* amorphous InGaZnO4 of low density (5.24 g/cm³), O atom (bonded to 1 In, 1 Ga and 1 Zn; 2.99 Å from the defect) at interstitial H (charge -1; as a hydroxyl; nearest metals Zn at 2.4 Å, Zn at 2.4 Å, Ga at 2.6 Å, In at 2.9 Å and In at 3.5 Å): r²SCAN (remark: such values missed their lab check; a learned potential made the glass; it may ionize in a larger cell; metals trap two of the electrons, and in HSE06 such forms are almost never as stable as charge +1) ¹⁷O quadrupolar coupling constant C_Q 4.31 MHz, asymmetry parameter η of the electric field gradient tensor 0.47
* a-InZnO (In:Zn = 5:1), O atom (bonded to 3 In and 1 Zn; 3.29 Å from the defect) at an O vacancy holding two H (charge +2; as one H on metal and a hydroxyl; the missing O was bonded to 3 In; nearest metals In at 2.1 Å, In at 2.1 Å, In at 2.3 Å, In at 3.4 Å and In at 3.6 Å): HSE06 on r2SCAN geometries (remark: such values missed their lab check; a learned potential made the glass; includes a lasting rearrangement of the glass) ¹⁷O quadrupolar coupling constant C_Q 4.03 MHz
* In-Ga-Zn oxide (amorphous, 2:1:2 metal atomic ratio), O atom (bonded to 3 In; 3.28 Å from the defect) at an O vacancy holding two H (charge +2; as one H on metal and a hydroxyl; the missing O was bonded to 2 In, 1 Ga and 1 Zn; nearest metals Zn at 1.9 Å, In at 2.2 Å, Ga at 2.4 Å, In at 2.6 Å and Zn at 3.2 Å): LAK on r2SCAN geometries (remark: such values missed their lab check; a learned potential made the glass) ¹⁷O quadrupolar coupling constant C_Q 4.43 MHz
* In-Ga-Zn oxide (amorphous, 1:3:2 metal atomic ratio), O atom (bonded to 2 Ga; to 3 Ga without the defect; 2.14 Å from the defect) at interstitial H (charge +1; as a hydroxyl; nearest metals Ga at 2.5 Å, Zn at 2.7 Å, In at 2.8 Å, Ga at 3.4 Å and Ga at 3.4 Å): HSE06 on r2SCAN geometries (remark: such values missed their lab check; a learned potential made the glass; the sign means little, as η is near 1) ¹⁷O quadrupolar coupling constant C_Q -6.33 MHz
* a-InZnO (In:Zn = 1:3), O atom (bonded to 2 In and 2 Zn at 1.99 to 2.46 Å), undefected host, quenched structure no. 2: HSE06 on r2SCAN geometries (remark: such values missed their lab check; a learned potential made the glass) ¹⁷O quadrupolar coupling constant C_Q 1.67 MHz
* In-Ga-Zn oxide (amorphous, 3:1:2 metal atomic ratio), O atom (of a hydroxyl; neighbours In at 2.29 Å (which has 6 O), In at 2.32 Å (5 O), In at 2.37 Å (4 O); H at 0.977 Å; 0.98 Å from the defect) at interstitial H (charge -1; as a hydroxyl; nearest metals In at 2.7 Å, In at 2.8 Å, In at 2.8 Å, Ga at 2.9 Å and Zn at 3.3 Å): HSE06 on r2SCAN geometries (remark: such values missed their lab check; a learned potential made the glass; it may ionize in a larger cell; metals trap two of the electrons, and in HSE06 such forms are almost never as stable as charge +1) ¹⁷O quadrupolar coupling constant C_Q -5.80 MHz, asymmetry parameter η of the electric field gradient tensor 0.21
* amorphous In-Zn oxide (In:Zn = 2:1), O atom (bonded to 3 In; 3.59 Å from the defect) at interstitial H (charge +1; as a hydroxyl; nearest metals Zn at 2.7 Å, In at 2.7 Å, In at 2.9 Å, Zn at 3.0 Å and In at 3.2 Å): r²SCAN (remark: such values missed their lab check; a learned potential made the glass) ¹⁷O quadrupolar coupling constant C_Q 3.45 MHz, asymmetry parameter η of the electric field gradient tensor 0.80
* In-Ga-Zn oxide (amorphous, 10:1:1 metal atomic ratio), O atom (of a hydroxyl; neighbours In at 2.08 Å (which has 5 O), In at 2.21 Å (6 O); H at 0.983 Å; 0.98 Å from the defect) at interstitial H (charge -1; as a hydroxyl; nearest metals In at 2.5 Å, In at 2.8 Å, In at 2.8 Å, Ga at 2.8 Å and Zn at 2.9 Å): LAK on r2SCAN geometries (remark: such values missed their lab check; a learned potential made the glass; it may ionize in a larger cell; metals trap two of the electrons, and in HSE06 such forms are almost never as stable as charge +1; includes a lasting rearrangement of the glass; the sign means little, as η is near 1) ¹⁷O quadrupolar coupling constant C_Q -6.10 MHz, asymmetry parameter η of the electric field gradient tensor 0.88
* a-InGaO (In:Ga = 1:1), O atom (bonded to 2 In and 1 Ga at 1.84 to 2.25 Å), undefected host, quenched structure no. 4: r²SCAN (remark: such values missed their lab check; a learned potential made the glass) ¹⁷O quadrupolar coupling constant C_Q 5.62 MHz, asymmetry parameter η of the electric field gradient tensor 0.27
* amorphous In-Ga-Zn oxide (In:Ga:Zn = 1:1:2), O atom (bonded to 1 In, 1 Ga and 2 Zn; 2.57 Å from the defect) at an O vacancy holding one H (charge -1; as H on metal; the missing O was bonded to 1 In, 1 Ga and 2 Zn; nearest metals Zn at 1.9 Å, Zn at 1.9 Å, In at 2.5 Å, Ga at 2.9 Å and In at 3.4 Å): r²SCAN (remark: such values missed their lab check; a learned potential made the glass; it may ionize in a larger cell; metals trap two of the electrons, and in HSE06 such forms are almost never as stable as charge +1; includes a lasting rearrangement of the glass) ¹⁷O quadrupolar coupling constant C_Q 2.44 MHz, asymmetry parameter η of the electric field gradient tensor 0.61
* In-Ga-Zn oxide (amorphous, 1:3:6 metal atomic ratio), O atom (bonded to 1 In and 3 Zn; 3.38 Å from the defect) at interstitial H (charge +1; as a hydroxyl; nearest metals Zn at 2.4 Å, Zn at 2.5 Å, Zn at 2.7 Å, Ga at 2.9 Å and In at 2.9 Å): r²SCAN (remark: such values missed their lab check; a learned potential made the glass) ¹⁷O quadrupolar coupling constant C_Q 3.68 MHz, asymmetry parameter η of the electric field gradient tensor 0.86
* In-Ga-Zn oxide (amorphous, 2:2:1 metal atomic ratio), O atom (bonded to 2 In and 1 Ga at 1.79 to 2.24 Å), undefected host, quenched structure no. 3: LAK on r2SCAN geometries (remark: such values missed their lab check; a learned potential made the glass) ¹⁷O quadrupolar coupling constant C_Q 4.74 MHz
* In-Ga-Zn oxide (amorphous, 3:1:1 metal atomic ratio), O atom (bonded to 2 In, 1 Ga and 1 Zn at 1.87 to 2.40 Å), undefected host, quenched structure no. 1: r2SCAN with semicore states (remark: such values missed their lab check; a learned potential made the glass) ¹⁷O quadrupolar coupling constant C_Q -3.02 MHz
* amorphous Ga-Zn oxide (Ga:Zn = 1:1), O atom (bonded to 1 Ga and 2 Zn; 2.53 Å from the defect) at an O vacancy holding two H (charge 0; as two H on metals; the missing O was bonded to 2 Ga and 1 Zn; nearest metals Ga at 1.8 Å, Zn at 1.9 Å, Ga at 2.2 Å, Zn at 3.2 Å and Ga at 3.2 Å): LAK on r2SCAN geometries (remark: such values missed their lab check; a learned potential made the glass; the sign means little, as η is near 1) ¹⁷O quadrupolar coupling constant C_Q 2.71 MHz
* a-InGaO (In:Ga = 3:1), O atom (bonded to 2 In and 2 Ga at 1.91 to 2.42 Å), undefected host, quenched structure no. 3: HSE06 on r2SCAN geometries (remark: such values missed their lab check; a learned potential made the glass) ¹⁷O quadrupolar coupling constant C_Q -3.29 MHz
* am-Ga2O3, O atom (bonded to 3 Ga; 3.54 Å from the defect) (the higher in coupling of 2 such) at interstitial H (charge +1; as a hydroxyl; nearest metals Ga at 2.4 Å, Ga at 2.5 Å, Ga at 2.8 Å, Ga at 3.3 Å and Ga at 3.3 Å): r²SCAN (remark: such values missed their lab check; a learned potential made the glass; includes a lasting rearrangement of the glass) ¹⁷O quadrupolar coupling constant C_Q 5.85 MHz, asymmetry parameter η of the electric field gradient tensor 0.65